Computed values

## ordered Ba0.75Sr0.25Si2 in No. 155
DFT (PBEsol) results
transverse acoustic velocity vT in polycrystalline form: 2.933 km/s
ΘD (elastic): 335.2 K

## Ti3VRu4 in No. 229
r2SCAN meta-GGA results
transverse acoustic velocity vT in polycrystalline form: 3.602 km/s
ΘD (elastic): 494.7 K
DOS within ~0.4 eV of EF: 0.756 states/eV per atom

## zirconium germanate (ZrGeO4) in No. 31
DFT (PBEsol) results
transverse acoustic velocity vT in polycrystalline form: 4.306 km/s
ΘD (elastic): 641.7 K

## Cu2SiTe3 in No. 36
r2SCAN meta-GGA results
transverse acoustic velocity vT in polycrystalline form: 2.228 km/s
ΘD (elastic): 249.7 K